## Al₂O₃/GaN(0001) interface with a nearby oxygen vacancy, 3.6 Å into the amorphous Al2O3 from interface 1, the Ga face, (0001), of GaN against Al2O3, at a site bonded to 3 Al
TASK results
remark: one site in one model; a lower structure may be missing; the same calculation in HSE06 missed its lab check
effective U for charge state +1: -0.03 eV